Calculated properties

formula  symmetry  system  functional  remark  result
Ta₄Al₅ intermetallic  I4/mmm, #139  V_{Ta}⁰, 27 atoms per supercell  r2SCAN  -  mean outward shift of the defect site's first shell of neighbours -0.039 Å; largest shift of a host atom 0.107 Å
Ru₂Al₃ intermetallic  I4/mmm, #139  Cr_{Al} (next to 6 Al and 8 Ru), 1/15 substitution  r2SCAN  doubtful: it includes the strain energy of another functional's geometry  substitution energy 1.63 eV
RbLiPdF6  P312  (11-20) surface, 10.5 Å film  WC  -  electron affinity 7.29 eV
Mn₂FeGa intermetallic  Fm3̄m, #225  -  MACE-MPA-0 (machine-learned potential)  -  bulk modulus 136 GPa
Mg₂La₄HgSn intermetallic  Pmmm, #47  -  HISS  -  calculated band gap 0.00 eV
TaW₃S₅Se₃  Cm, #8  -  HSE06+D3(BJ)  -  density of states within about 0.4 eV of the Fermi level 0.191 states/eV per atom
La3PdSn3Ge2  P-62m  -  PBEsol  without LO-TO splitting  highest zone-center phonon 170 cm-1
NbWSe₂Te₂  P3m1, #156  vanadium incorporated on the Nb sublattice (next to 3 Se and 3 Te), dopant: V, 25%  rev-vdW-DF2  doubtful  net spin moment of the cell 1.121 μB
calcium yttrium selenide CaY₂Se₄  Imma, #74  (110)-oriented surface, 14.5 Å thin film  MS1  doubtful: it includes the strain energy of another functional's geometry  surface energy 0.37 J/m2
NiCu₃ intermetallic  -  thin (001)-oriented layer, ~13 Å slab cut parallel to {10-10} of the hexagonal parent structure, with In occupying the outermost Cu sites  r2SCAN  -  work function 4.21 eV
tungsten molybdenum carbide W₃MoC₂  P2/m, #10  V_{C}⁰ (site 2 of 4), 36 atoms per supercell  HSE06  -  density of states within about 0.4 eV of the Fermi level 0.399 states/eV per atom
PdSn₄ intermetallic  P4/nbm, #125  (100)-oriented surface, 12.9 Å thin film  r2SCAN  -  density of states within about 0.2 eV of the Fermi level 0.498 states/eV per atom